Calculated properties

With RPBE, we obtain for the Fe11Co5(110) surface (space group P4/mmm, no. 123) a RPBE adsorption energy of O of -0.655 eV.

With RPBE, we obtain for the B2 VFe(110) surface a RPBE adsorption energy of O of -2.035 eV.

Calculations on the Sn3Se4(0001) surface (space group R-3m, no. 166) with RPBE yield a RPBE adsorption energy of O of 2.16 eV, a RPBE-calculated adsorption energy E_ads for CO of -0.01 eV and an O adsorption energy minus CO adsorption energy (RPBE) of 2.17 eV.

Calculations on the Th2OsGe(10-1) surface (space group P21/m, no. 11) with RPBE yield a RPBE adsorption energy of O of -1.98 eV.

Calculations on the ordered PbSe0.25S0.75(01-12) surface (space group R-3m, no. 166) with RPBE yield a RPBE adsorption energy of O of 1.83 eV, a RPBE-calculated adsorption energy E_ads for CO of -0.03 eV and an O adsorption energy minus CO adsorption energy (RPBE) of 1.87 eV.

With RPBE, we obtain for the (0001) surface of PtTe2 (space group P-3m1) (slab: large) a RPBE adsorption energy of O of 2.29 eV, a RPBE-calculated adsorption energy E_ads for CO of -0.01 eV and an O adsorption energy minus CO adsorption energy (RPBE) of 2.30 eV.

Calculations on the LuCuSn(10-12) surface (space group P63mc, no. 186) with RPBE yield a RPBE adsorption energy of O of -2.36 eV, a RPBE-calculated adsorption energy E_ads for OOH of 2.21 eV and an O adsorption energy minus OOH adsorption energy (RPBE) of -4.57 eV.

With RPBE, we obtain for the (110) surface of Nb3W5 (space group Im-3m) a RPBE adsorption energy of O of -1.896 eV.

With RPBE, we obtain for Th2Al (space group I4/mcm, no. 140) a RPBE adsorption energy of O of -2.599 eV.

Calculations on the (111) surface of Cu6ZnO8 (space group Fm-3m) (slab: large) with RPBE yield a RPBE adsorption energy of O of 3.21 eV, a RPBE-calculated adsorption energy E_ads for OH of 1.10 eV and an O adsorption energy minus OH adsorption energy (RPBE) of 2.11 eV.

Calculations on the Fe4Pt(100) surface (space group I4/m, no. 87) with RPBE yield a RPBE adsorption energy of O of -0.774 eV.

Calculations on the (110) surface of MnFe3Al4 (space group I4/mmm) (slab: large) with RPBE yield a RPBE adsorption energy of O of -0.964 eV.

Calculations on the Hf2ZrFe9(0001) surface (space group R-3m, no. 166) with RPBE yield a RPBE adsorption energy of O of -1.55 eV, a RPBE adsorption energy of C of 1.38 eV and a difference in energy of adsorption (C minus O) at the GGA-RPBE level of 2.931 eV.

Calculations on the (2-1-13) surface of Fe8Al (space group R-3) (slab: large) with RPBE yield a RPBE adsorption energy of O of -0.727 eV.

With RPBE, we obtain for MgAg7Zn4 (space group P-1) (remark: +0.10 eV on another face) a RPBE adsorption energy of O of 0.64 eV.

With RPBE, we obtain for the (100) surface of η-Ta2N3 (space group Pnma) a RPBE adsorption energy of O of 0.092 eV.

With RPBE, we obtain for the TbMo2Al4(110) surface (space group I4/mmm, no. 139) a RPBE adsorption energy of O of -1.521 eV.

With RPBE, we obtain for the Er3Mn2Co7(0001) surface (space group R-3m, no. 166) a RPBE adsorption energy of O of -1.32 eV, a RPBE adsorption energy of C of 0.89 eV and a difference in energy of adsorption (C minus O) at the GGA-RPBE level of 2.209 eV.

Calculations on the Gd2Ni2In(001) surface (space group Cmmm, no. 65) (slab: large) with RPBE yield a RPBE adsorption energy of O of -2.79 eV.

Calculations on the Ca3Pd6Ga2(110) surface (space group Im-3m, no. 229) with RPBE yield a RPBE adsorption energy of O of -2.04 eV, a RPBE-calculated adsorption energy E_ads for OH of -1.84 eV and an O adsorption energy minus OH adsorption energy (RPBE) of -0.20 eV.

With RPBE, we obtain for the Co4GaGe3(11-20) surface (space group R3, no. 146) a RPBE adsorption energy of O of 0.301 eV.